When TiIn [Imma, No. 74] is calculated with r²SCAN (remark: doubtful: it includes the strain energy of another functional's geometry), the ΔE<sub>mix</sub> vs. P63/mmc Ti and P63/mmc In is -181.8 meV/atom.